First-principles data

Compound  Symmetry  Case  Functional  Result
CuSnSb2  Cmmm, no. 65  -  mBEEF  DOS near EF (about ±0.2 eV) 0.474 states/eV per atom
LaCuSi  P6_3/mmc, no. 194  -4.5% uniaxial deformation along [11-20], cell otherwise fixed  PBEsol  DOS near EF (about ±0.2 eV) 0.673 states/eV per atom; strain energy 22.89 meV per atom; axial stress under uniaxial loading (tensile positive) -7.542 GPa